Computed values

Crystal & Case & Theory & Remark & Result \\
\hline
short-circuited TiN(111)/Pca2_1-HfO$_{2}$(001)/TiN(111) heterostructure with each electrode terminated by its Ti plane & 8 cation planes thick, rock-salt TiN strained to fit the film, abrupt single-domain model, polarization counted from cubic fluorite, with 1 O removed for each outermost cation at its top interface, polarized away from the top interface & r2SCAN+rVV10 & not checked against measurements & zero-field out-of-plane polarisation of the structure at the film centre, referenced to the cubic fluorite phase 53.4 μC cm⁻²; electric displacement field (D) at the film midplane 53.2 μC cm⁻²; out-of-plane strain at the film center relative to bulk with the same in-plane lattice parameters -0.1 %; mean out-of-plane polar cation–anion off-centring in the bulk material 0.29 Å \\
a shorted capacitor of wurtzite Al0.67Sc0.33N (0001) between Ti-ended TiN(111) electrodes & 8 cation planes thick, ordered alloy with zigzag chains of the rarer cation, rock-salt TiN strained to fit the film, abrupt single-domain model, with 1/3 H added for each outermost cation at its top interface, polarized toward the top interface & r2SCAN+rVV10 & not checked against measurements; the electrode is strained by up to 5.6% & out-of-plane polarization P$_{z}$ of the film's central structure, evaluated at zero field with the nonpolar layered hexagonal phase as the reference 110.8 μC cm⁻²; electric displacement field (D) at the film midplane 113.0 μC cm⁻²; out-of-plane strain at the film center relative to bulk with the same in-plane lattice parameters 0.6 % \\